- Ba2YS3 (C2/m): r2SCAN+rVV10+SOC theoretical electronic band gap 0.0 eV
- (100) LaRuNiAs2 surface (P4/nmm), d_slab = 8.5 Å: GGA-PBEsol theoretical electronic band gap 0.0 eV
- La2PdGa (P4/mmm), (110) surface, 7.7 Å film: LDA theoretical electronic band gap 0.0 eV
- AgBrCl (Cm): HISS theoretical electronic band gap 0.0 eV
- Ni5Al (P-62m), (10-10) surface, 7.4 Å film: HISS theoretical electronic band gap 0.0 eV
- (110) IrPt8 surface (I4/mmm), d_slab = 17.6 Å: HISS theoretical electronic band gap 0.0 eV
- (101) Ta4W5 surface (I4/mmm), d_slab = 6.1 Å: HSE theoretical electronic band gap 0.0 eV
- Ru3Ga2Al, (010) film, about 13 Å thick ({110} on the underlying cubic axes), with Ge for the outermost Ga: HSE theoretical electronic band gap 0.0 eV